First-principles data

ZnBeSe2 [R3m], temperature: 300; Boltzmann equation in PBEsol; average lattice thermal conductivity at 300 K from the Boltzmann transport equation (PBEsol) 22.54 W m⁻¹ K⁻¹; smallest principal value of the PBEsol BTE lattice thermal conductivity tensor at 300 K 19.16 W m⁻¹ K⁻¹; PBEsol-BTE phonon thermal conductivity anisotropy factor (maximum/minimum) at T = 300 K 1.27; mean relative phonon linewidth at 300 K (BTE, PBEsol) 0.65 %; ratio of off-diagonal to total phonon thermal conductivity at 300 K in a PBEsol BTE calculation 0.24 %
CaTi3N4 [P63/mmc]; DFT (r2SCAN); bulk elastic modulus 239 GPa
BeI2 [Fdd2, No. 43]; DFT (r2SCAN); G 5 GPa; E-modulus 12 GPa
Fe4GaInTa2 [P4/mmm, No. 123]; DFT (r2SCAN); volumetric mass density 11.26 g/cm^3; formation energy with respect to competing phases 116 meV atom⁻¹; energy of cohesion 5.02 eV atom⁻¹; density of states at the Fermi energy 0.40 per eV per atom
MgO3Si ilmenite; DFT (r2SCAN); magnetic moment per atom 0.00 μ_B/atom
AgP2S6Sc [P-31c, No. 163]; DD-r²SCANH with spin-orbit coupling; offset of the lowest direct gap above the band gap computed with DD-r²SCANH 0.03 eV
CaHf2LuN4 [P2/m, No. 10]; DFT (r2SCAN); magnetic moment per atom 0.00 μ_B/atom
(211)-oriented AuCu2PSe4 surface [I-42m, No. 121]; DFT (r2SCAN); surface energy 0.26 J/m²